DFT results

- CaFeRuGe2 (I-4m2): HISS lowest q = 0 optical phonon frequency ν_opt (minus sign if imaginary) 133.1 cm-1